Simulation summary

R3m Ga3PO7(11-20) on top of Fd-3m Si(111) / r²SCAN+rVV10 / work of separation: 2.15 J m-2 / interface dipole: 0.49 eV
R-3c Al2O3(01-12) on P3121 GeO2(10-11) / r²SCAN+rVV10 / work of separation: 1.90 J m-2 / interface dipole: -0.75 eV
Amm2 KNbO3(100) on top of I-42m Ag2ZnSnS4(001) / r²SCAN+rVV10 / work of separation: 0.52 J m-2 / interface dipole: -2.22 eV
P42/mnm TaO2(100) on top of R-3c Al6Ge5(10-11) / r²SCAN+rVV10 (remark: this method failed a lab check: work of separation) / work of separation: 1.58 J m-2
Pbcn Mo2C(010) on top of Pnma YScO3(110) / r²SCAN+rVV10 (remark: this method failed a lab check: work of separation) / work of separation: 2.13 J m-2
P-4m2 AlGaAs2(001) [zincblende (100)] on I4/mcm AgAuF4(100) / r²SCAN+rVV10 / work of separation: 4.12 J m-2
Pbcn W2C(010) on top of Fm-3m Be2C(111) / r²SCAN+rVV10 (remark: this method failed a lab check: work of separation) / work of separation: 2.49 J m-2
P41212 SiO2(001) on top of Cmcm CaPtO3(110) / r²SCAN+rVV10 / work of separation: 2.34 J m-2 / d_min (film–substrate): 1.61 Å / interface dipole: 0.17 eV
I23 Bi12GeO20(100) on top of Pnma SrIn2O4(001) / r²SCAN+rVV10 / work of separation: 1.19 J m-2 / interface dipole: -0.70 eV
P6/mmm La10Si8O3(10-10) on I-42d SiO2(100) / r²SCAN+rVV10 (remark: this method failed a lab check: work of separation) / work of separation: 1.28 J m-2
Nb(110) on Si3N4(10−10) (α-silicon nitride structure) / r²SCAN+rVV10 (remark: this method failed its lab check) / work of separation: 3.09 J m-2 / Wad (capped at 2γ_metal): 3.09 J m-2 / wetting angle: 75 deg
C2/m Ni3Sn4(100) on top of I41/a CaMoO4(101) / r²SCAN+rVV10 (remark: this method failed a lab check: work of separation) / work of separation: 0.54 J m-2